r2SCAN run on ZrSnS2Se2 (P3m1) finished: mean electron mass = 0.46 m_e
WC run on ordered In0.5Ga1.5O3 (R3), +1.5% (0001) biaxial strain finished: mean electron mass = 0.20 m_e